Computed values

formula, symmetry, theory, remark, magnetic moment per atom [μB per atom]
tetragonal OsPrGe, P4/nmm, r²SCAN, 4f moments left out, 0.00
CrVO4-type indium phosphate, -, r²SCAN, -, 0.00
TiVN2, P63/mmc, r²SCAN, -, 0.00
CaCN2, R-3m, HSE, -, 0.00